r2SCAN+rVV10 gives TlUO3Cl in P21/m a mean Bader charge (Tl) of 0.84 e, a mean Bader charge (U) of 2.97 e, a mean Bader charge (O) of -1.04 e and a mean Bader charge (Cl) of -0.69 e. r2SCAN meta-GGA gives Sr4Al6MoO16 in I-4m2 a quadrupole coupling size (Mo) of 1.35 MHz and a highest NQR line (Mo) of 0.404 MHz. r2SCAN+U+rVV10 predicts that Ti3OCl7 in Cm has an energy above hull of 49 meV/atom and a density of 2.82 g/cm³. r2SCAN+rVV10 predicts that Ba8NiCu2 in C2/m has a field gradient Vzz (Ni) of -1.98 ×10²¹ V/m², a field gradient's asymmetry (Ni) of 0.68, a quadrupole coupling size (Ni) of 7.75 MHz, a highest NQR line (Ni) of 4.17 MHz, a field gradient Vzz (Cu) of 3.14 ×10²¹ V/m² and a field gradient's asymmetry (Cu) of 0.51. HSE06 hybrid DFT gives Rb2CuMgF6 in P4/mmm a calculated band gap of 2.44 eV. r2SCAN meta-GGA predicts that ZrNiRhIr in Pmmm has a permittivity at 633 nm (ε1) of 15 and a permittivity at 633 nm (ε2) of 21. r2SCAN meta-GGA predicts that Ti3Rh2Zn in P4/mmm has a unscreened plasma energy of free electrons of 4.52 eV, a least unscreened plasma energy over polarisations of 3.28 eV, a lowest plasmon of 13.33 eV, a plasmonic quality −ε1/ε2 at 633 nm of 0.19, a sunlight absorbed by an opaque piece of 42 % and a daylight through a 10 nm film of 32 %. r2SCAN meta-GGA gives V4GaAlN2 in P-6m2 an electrons per atom (filled shells, Al 3p) of 2.3, a band centre from the Fermi level (filled shells, Al 3p) of -3.66 eV, an electrons per atom (filled shells, N 2p) of 4.1 and a band centre from the Fermi level (filled shells, N 2p) of -6.40 eV. r2SCAN meta-GGA predicts that Sc5Mg2Pd2In in P4/mbm has an electrons per atom (filled shells, In 5p) of 2.9 and a band centre from the Fermi level (filled shells, In 5p) of -2.03 eV. HSE06 hybrid DFT predicts that Ca(PF6)2 in P-4m2 has a calculated band gap of 10.34 eV. HSE06 hybrid DFT gives Li3DyHo2Te6 in C2/m (remark: 4f levels left out) a calculated band gap of 1.55 eV. r2SCAN meta-GGA predicts that Sc3Cu2Ge4 in C2/m has a volume of 17.0 Å³/atom.